## Ga5Al3Te3Se5 (space group P3m1), at 0.5 GPa
SevenNet-l3i5+D3(BJ) (machine-learned potential) results
atomic volume: 26.7 Å^3/atom

## Pd4In (space group Imma, #74)
r²SCAN results
density of states within about 0.2 eV of the Fermi energy: 0.651 states/eV per atom

## MgSnSeTe (space group P6_3mc, #186)
HLE17 results
electron band mass: 0.43 mₑ

## Mg2ScBiO6 (space group R3, #146)
PBEsol results
enthalpy of formation: -2.38 eV atom⁻¹